First-principles data

We ran RPBE on γ-TiAl (P4/mmm) (remark: not checked against measurements) and found that its spin-summed Fermi surface area is 33.6 Å⁻², its Fermi velocity averaged over the Fermi surface is 4.18 ×10⁵ m/s and its Fermi-level DOS per atom is 0.899 states/(eV atom).
When the Ge interstitial (Ge_i) in Si-I (total spin moment of 0 μB in the 0 charge state and 1 μB in the -1 charge state) is calculated with HISS (remark: such values missed their lab check), the vertical excitation energy from the defect level to the CBM, initial charge state -1 is 0.09 eV and the vertical transition energy for radiative hole capture, initial charge state -1 is 1.32 eV.
When the gas-phase dissociative ionization e⁻ + ReO3(OMe) → ReO2(OMe) + O⁺ + 2 e⁻ is calculated with ωB97M-V//ωB97X-D3(BJ) (remark: not checked against measurements), the 0 K thermochemical threshold energy is 19.41 eV.
We ran r2SCAN meta-GGA on an O atom (bonded to 1 Ga and 2 Zn; 2.89 Å from the defect) at interstitial H (charge +1; as a hydroxyl; nearest metals Ga at 2.5 Å, Zn at 2.7 Å, Zn at 2.7 Å, In at 2.8 Å and Zn at 2.8 Å) in amorphous InGaZnO4 (cooled at 3 K/ps) (remark: not checked against measurements; a learned potential made the glass; without the cell's charged background, about 0.2 eV higher per unit of positive charge; with the core hole its sign may differ) and found that its ΔE_B(O 1s, initial state) with respect to the pristine-film O average is 0.18 eV and its initial-state ΔBE(O 1s) vs. the same atom without the defect is 0.04 eV.
When Hf on Si's site in HfSi2 (Cmcm) (the 4c Si site whose nearest neighbor is Si at 2.58 Å) is calculated with PBEsol + dilute-defect thermodynamics (remark: not checked against measurements), the low-T effective defect formation energy, E_f^eff, for the on-stoichiometry crystal is 4.32 eV.
When the gas-phase dissociative ionization e⁻ + InF3(NCMe) → InF3 + MeCN⁺ + 2 e⁻ (NCMe: acetonitrile) is calculated with B2GP-PLYP-D3(BJ)//ωB97X-D3(BJ) (remark: not checked against measurements), the 0 K thermochemical threshold energy is 13.24 eV.
When the cleavage of the Si–C bond by aqueous F⁻ in the Si(NH2)3-CH2SiH3 cluster model of SiCN (3 additional explicit H₂O, etchant at 1 mol L⁻¹, associative reaction path) is calculated with ωB97M-V/C-PCM//B3LYP-D4 (remark: this method missed its lab check; the change with temperature is unreliable), the log10 k (Eyring, per bond, k in s⁻¹, 80 °C, 1 M etchant) is -10.6.
We ran transition-state theory on optB88-vdW//r2SCAN+rVV10 on tetrakis(dimethylamido)zirconium adsorbed on clean Ru(0001) surface (surface cell area 1.01 nm²) (remark: not checked against measurements; crowded by its periodic images) and found that its Arrhenius E_a for molecular desorption at 250 °C is 3.32 eV, its log10 k_des (k_des in s⁻¹) for desorption of the intact molecule at 150 °C is -15.7, its log10 k_des (k_des in s⁻¹) for desorption of the intact molecule at 250 °C is -8.2, its log10 k_des (k_des in s⁻¹) for desorption of the intact molecule at 350 °C is -3.0 and its log10 k_des (k_des in s⁻¹) for desorption of the intact molecule at 450 °C is 0.6.
When an H atom (neighbours In at 1.86 Å (which has 5 O), In at 1.96 Å (4 O); nearest O at 2.52 and 2.77 Å) at an O vacancy holding one H (charge +1; as H on metal; the missing O was bonded to 3 In and 1 Zn; nearest metals In at 2.0 Å, In at 2.2 Å, Zn at 2.2 Å, In at 2.7 Å and In at 3.5 Å) in a-InGaZnO (In:Ga:Zn = 5:1:3) is calculated with r2SCAN meta-GGA (remark: such values missed their lab check, which had only other elements; a learned potential made the glass), the quadrupolar coupling C_Q(²H) is 0.065 MHz and the electric field gradient asymmetry parameter is 0.10.
We ran ωB97M-V/C-PCM//B3LYP-D4 on aqueous-phase scission of the zirconium–oxygen bond in Zr(OH)2F-OZr(OH)3 (a molecular model for ZrO2) by HCl (3 extra explicit H2O, [preassociated etchant] = 1 M, via initial coordination of the entering group to the metal) (remark: this method missed its lab check; includes the metal's uptake of water; the metal may hold too few waters; forms with a further bridge, which can be much lower, were left out) and found that its G(reactant complex) − G(separated reactants) at 25 °C is -127.5 kJ mol⁻¹, its first transition-state free energy referenced to the reactants at infinite separation (zirconium–chlorine bond formation, 25 °C) is -118.1 kJ mol⁻¹, its ΔG of the intermediate vs. separated reactants (bond intact, new ligand other than H2O on the metal, 25 °C) is -183.9 kJ mol⁻¹, its G(TS2) − G(separated reactants) for the Zr–O bond-breaking step at 25 °C is -117.7 kJ mol⁻¹ and its free energy of the product complex with respect to the isolated reactants at 25 °C is -139.6 kJ mol⁻¹.
We ran ωB97M-V//r2SCAN+rVV10 on H2O adsorbed on a full inhibitor layer of methanesulfonic acid (bound by MeSO3H + OH* → CH3SO3* + H2O; 3.4 per nm²) on amorphous SiO2 surface with an OH density of 4.1 nm⁻² (surface cell area 1.45 nm²) (remark: r2SCAN+rVV10 missed its lab check on layers' densities and losses; one patch of a glass that a learned potential made; the slab has a lower form) and found that its molecular ΔE_ads (negative for binding) is -0.58 eV.
We ran transition-state theory on optB88-vdW//r2SCAN+rVV10 on MoCl5 adsorbed on a full inhibitor layer of (dimethylamino)trimethylsilane (bound by SiMe3(NMe2) + H* → SiC3H9* + C2H7N; 2.7 per nm²) on amorphous Al2O3 surface with an OH density of 7.2 nm⁻² (surface cell area 1.11 nm²) (remark: not checked against measurements; one patch of a glass that a learned potential made; the slab has a lower form; with estimated vibrations) and found that its Arrhenius E_a for molecular desorption at 400 °C is 0.74 eV, its log10 k_des (k_des in s⁻¹) for desorption of the intact molecule at 250 °C is 9.4, its log10 k_des (k_des in s⁻¹) for desorption of the intact molecule at 400 °C is 11.0 and its log10 k_des (k_des in s⁻¹) for desorption of the intact molecule at 550 °C is 12.0.